DFT results

Co2Zn2Si [P-3m1] by HISS -> N(E) within ~0.2 eV of EF 0.318 states/eV per atom, isotropic shear modulus μ (Hill approximation) 64.55 GPa, E_Hill 171.3 GPa, elastic stiffness constant C11 269.9 GPa, elastic stiffness constant C12 165.4 GPa, elastic stiffness constant C13 88.99 GPa
Ta2TiSb [P4_2/mmc], on the lattice of TiV2Sb by PBEsol -> N(E) within ~0.2 eV of EF 0.917 states/eV per atom
TaP4 [C2/c] by r²SCAN -> N(E) within ~0.2 eV of EF 0.354 states/eV per atom
GaTa [Cmcm] by AM05 -> N(E) within ~0.2 eV of EF 0.230 states/eV per atom, ⟨vF⟩ 4.972 10⁵ m/s
Zn2Mg2La [C2/m] by LDA -> N(E) within ~0.2 eV of EF 0.621 states/eV per atom
AuPtBaGe2 [I-4m2] by r²SCAN -> N(E) within ~0.2 eV of EF 0.530 states/eV per atom
Zr3GaC [Pm-3m] by HSE03 -> N(E) within ~0.2 eV of EF 0.389 states/eV per atom, isotropic shear modulus μ (Hill approximation) 85.00 GPa, E_Hill 213.6 GPa, elastic stiffness constant C11 303.8 GPa, elastic stiffness constant C12 67.65 GPa, elastic stiffness constant C44 68.05 GPa
TaO [Fm-3m] by MS2 -> N(E) within ~0.2 eV of EF 0.629 states/eV per atom, ⟨vF⟩ 8.196 10⁵ m/s